formula  symmetry  method  layer spacing in the crystal [Å]  shortest contact between layers [Å]
Rh2Se  Cmcm  r2SCAN+rVV10  7.38  3.68
Sr6IrCu  C2/m  r2SCAN+rVV10  6.45  4.38
RhSeBr  C2/m  r2SCAN+rVV10  5.82  3.59
SrCa3Pt  Pmn21  r2SCAN+rVV10  7.04  4.05
Ca6RhPt  Amm2  r2SCAN+rVV10  6.27  3.93
SiBiP  P3m1  r2SCAN+rVV10  7.15  3.94
Ba6Pt2P  C2/m  r2SCAN+rVV10  7.62  4.98
SrLaPt  Pmmn  r2SCAN+rVV10  8.60  4.24